Calculated properties

Formula	Space group	Theory	Volume [Å^3/atom]
Mo2SiSe2S4	Cmm2	r2SCAN+rVV10	23.2
monoclinic Ba3 O8 Ti2	C2/m	r2SCAN+U+rVV10	14.4
tetragonal Be1 Li2 Pd2	I4/mmm	r2SCAN	13.4
orthorhombic O24 Ru1 Ti11	C222	r2SCAN+U	11.5
orthorhombic NaC₂H	Pbcm	r2SCAN+rVV10	11.8
rhombohedral Ba3 In1 Nd1 O6	R-3c	HSE06	18.4
orthorhombic K1 Mo2 N16 Si8 Ta2	Amm2	r2SCAN	12.3
orthorhombic Ca2 O5 Sc2	Cmcm	r2SCAN+rVV10	12.3